First-principles data

YPtAs [P63/mmc]
functional: PBEsol+SOC
plasma energy: 3.0 eV
root mean square Fermi speed: 0.54 ×10⁶ m/s
coupling weighted logarithmic mean phonon energy: 7.9 meV
coupling weighted root mean square phonon energy: 12 meV
lambda times mean square phonon energy: 54 meV²
phonon energy below which half of lambda lies: 8.2 meV

orthorhombic YRh4Ge2 [Pnma]
functional: GGA-PBEsol
plasma energy: 2.0 eV
root mean square Fermi speed: 0.24 ×10⁶ m/s
states of both spins at Fermi level: 0.39 per eV per atom
electron phonon coupling lambda: 0.27
transport electron phonon coupling: 0.26
phonon energy below which half of the transport coupling lies: 13 meV

hexagonal DyPtAs [P63/mmc]
functional: r2SCAN meta-GGA
plasma energy: 3.0 eV
root mean square Fermi speed: 0.56 ×10⁶ m/s
states of both spins at Fermi level: 0.22 per eV per atom
electron phonon coupling lambda: 0.33
transport electron phonon coupling: 0.35
phonon energy below which half of the transport coupling lies: 9.9 meV

layered double perovskite BaLaCo2O6
functional: GGA-PBEsol
plasma energy (carriers by spin, majority): 3.3 eV
states at Fermi level (carriers by spin, majority): 0.091 per eV per atom
electron phonon coupling lambda (carriers by spin, majority): 0.51
transport electron phonon coupling (carriers by spin, majority): 0.67
plasma energy (carriers by spin, minority): 2.4 eV
states at Fermi level (carriers by spin, minority): 0.81 per eV per atom

orthorhombic HfTa2C3 [Immm]
functional: r2SCAN meta-GGA
plasma energy: 6.8 eV
root mean square Fermi speed: 0.89 ×10⁶ m/s
states of both spins at Fermi level: 0.26 per eV per atom
electron phonon coupling lambda: 0.66
transport electron phonon coupling: 0.84
phonon energy below which half of the transport coupling lies: 17 meV

tetragonal ZrGa [I41/amd]
functional: r2SCAN meta-GGA
plasma energy (a): 3.7 eV
plasma energy (c): 2.2 eV

hexagonal V2GaC [P63/mmc]
functional: r2SCAN meta-GGA
plasma energy: 4.0 eV
root mean square Fermi speed: 0.35 ×10⁶ m/s
states of both spins at Fermi level: 0.60 per eV per atom
electron phonon coupling lambda: 0.32
transport electron phonon coupling: 0.36
phonon energy below which half of the transport coupling lies: 32 meV

orthorhombic FeCoAl12 [Amm2]
functional: r2SCAN meta-GGA
plasma energy (a): 3.9 eV
plasma energy (b): 2.9 eV
plasma energy (c): 3.7 eV

rhombohedral CsGa7 [R-3m]
functional: r2SCAN meta-GGA
plasma energy: 2.6 eV
root mean square Fermi speed: 0.53 ×10⁶ m/s
states of both spins at Fermi level: 0.21 per eV per atom
electron phonon coupling lambda: 0.59
transport electron phonon coupling: 0.60
phonon energy below which half of the transport coupling lies: 8.8 meV

cubic YPt4Au [F-43m]
functional: PBEsol+SOC
plasma energy: 4.4 eV
root mean square Fermi speed: 0.46 ×10⁶ m/s
states of both spins at Fermi level: 0.61 per eV per atom
electron phonon coupling lambda: 0.73
transport electron phonon coupling: 0.79
phonon energy below which half of the transport coupling lies: 5.8 meV

A15 Mo3Pt
functional: PBEsol+SOC
plasma energy: 4.6 eV
root mean square Fermi speed: 0.35 ×10⁶ m/s
states of both spins at Fermi level: 1.01 per eV per atom
electron phonon coupling lambda: 1.04
transport electron phonon coupling: 1.25
phonon energy below which half of the transport coupling lies: 12 meV

tetragonal Ag4Zn5 [I4/mmm]
functional: r2SCAN meta-GGA
plasma energy: 9.0 eV
root mean square Fermi speed: 1.38 ×10⁶ m/s
states of both spins at Fermi level: 0.25 per eV per atom
electron phonon coupling lambda: 0.40
transport electron phonon coupling: 0.39
phonon energy below which half of the transport coupling lies: 10 meV

tetragonal HfGeS [P4/nmm]
functional: r2SCAN meta-GGA
plasma energy: 3.1 eV
root mean square Fermi speed: 0.69 ×10⁶ m/s
states of both spins at Fermi level: 0.13 per eV per atom
electron phonon coupling lambda: 0.17
transport electron phonon coupling: 0.19
phonon energy below which half of the transport coupling lies: 18 meV

Li15Ge4 [I-43d]
functional: r2SCAN meta-GGA
plasma energy: 1.7 eV
root mean square Fermi speed: 0.21 ×10⁶ m/s
states of both spins at Fermi level: 0.40 per eV per atom
electron phonon coupling lambda: 0.45
transport electron phonon coupling: 0.45
phonon energy below which half of the transport coupling lies: 29 meV

hexagonal Mg2Tl [P-62m]
functional: PBEsol+SOC
plasma energy (a): 4.6 eV
plasma energy (c): 6.4 eV

tetragonal Nb3Ru5B2 [P4/mbm]
functional: r2SCAN meta-GGA
plasma energy: 2.7 eV
root mean square Fermi speed: 0.43 ×10⁶ m/s
coupling weighted logarithmic mean phonon energy: 14 meV
coupling weighted root mean square phonon energy: 18 meV
lambda times mean square phonon energy: 160 meV²
phonon energy below which half of lambda lies: 12 meV